Compound & Space group & Theory & Reflectance at a wavelength of 450 nm [%] & Reflectance at a wavelength of 550 nm [%] & Reflectance at a wavelength of 633 nm [%] & Reflectance at a wavelength of 650 nm [%] \\
\hline
BiSn$_2$Au & R3m & r2SCAN+rVV10 & 72 & 75 & 78 & 78 \\
TiRu$_2$Ge & P4/mmm & DFT (r2SCAN) & 57 & 53 & 52 & 52 \\
ZnAu$_2$Cu & P4/mmm & DFT (r2SCAN) & 52 & 63 & 83 & 85 \\
SnFeSc$_2$C & P4/mmm & DFT (r2SCAN) & 44 & 44 & 44 & 45 \\
La3IrIn3Ge2 & P-62m & DFT (r2SCAN) & 53 & 50 & 51 & 52 \\
Hf2IrPd & C2/m & DFT (r2SCAN) & 47 & 51 & 51 & 51 \\
AuPdMg$_3$ & Cmcm & DFT (r2SCAN) & 67 & 70 & 71 & 72 \\
Bi$_2$IrZr$_6$ & P$\bar{6}$2m & DFT (r2SCAN) & 46 & 53 & 54 & 55 \\
SnTiScC & P6$_3$mc & DFT (r2SCAN) & 46 & 51 & 54 & 54 \\
AlNi$_5$Sc$_{12}$ & Immm & DFT (r2SCAN) & 48 & 53 & 56 & 56 \\
ZnTi$_2$ScN & P4/mmm & DFT (r2SCAN) & 51 & 50 & 48 & 48 \\
Ta2Ru6B & Fm-3m & DFT (r2SCAN) & 64 & 58 & 52 & 51 \\
Ba2Pd4BiSb3 & P-4m2 & r2SCAN+rVV10 & 27 & 41 & 59 & 60 \\
Au$_5$Si & Cm & DFT (r2SCAN) & 58 & 67 & 67 & 67 \\
Sc4Zr5 & I4/mmm & DFT (r2SCAN) & 51 & 50 & 57 & 58 \\
Ag$_4$Mg$_8$Ca & I4/mmm & DFT (r2SCAN) & 70 & 77 & 81 & 82 \\
Al$_5$Pd$_4$Nb & P4/mmm & DFT (r2SCAN) & 42 & 52 & 63 & 64 \\
Rh$_3$TaSc$_2$ & Cmmm & DFT (r2SCAN) & 37 & 40 & 50 & 52 \\
CaAu2Sb2 & P21/m & r2SCAN+rVV10 & 53 & 52 & 53 & 53 \\
Nb6RhPt & Pm-3 & DFT (r2SCAN) & 66 & 67 & 65 & 66 \\
Ni6In2N & P4/mmm & DFT (r2SCAN) & 40 & 45 & 49 & 49 \\
Al$_4$CoFe$_3$ & P4/mmm & DFT (r2SCAN) & 46 & 51 & 54 & 54 \\
Sn$_2$AgZr & P4/nmm & DFT (r2SCAN) & 52 & 56 & 59 & 59 \\
InNi$_5$As & P4/mmm & DFT (r2SCAN) & 51 & 59 & 64 & 64 \\
Ir$_4$Ni$_2$Hf$_2$B & I4/mmm & DFT (r2SCAN) & 54 & 55 & 53 & 53 \\
AuAg$_2$ & Cmcm & DFT (r2SCAN) & 53 & 87 & 89 & 90 \\
Au$_2$Ag$_6$Pd & C2/m & DFT (r2SCAN) & 59 & 69 & 76 & 78 \\
LaIrIn & C2/m & DFT (r2SCAN) & 48 & 50 & 49 & 50 \\
ZnMgSr & P2$_1$/c & DFT (r2SCAN) & 63 & 70 & 74 & 74 \\
AlTa3N4 & Pm-3m & DFT (r2SCAN) & 86 & 92 & 93 & 93 \\
YZrP & I4/mmm & DFT (r2SCAN) & 43 & 48 & 47 & 48 \\
Ga$_2$Cu$_5$La & Immm & DFT (r2SCAN) & 50 & 63 & 74 & 75 \\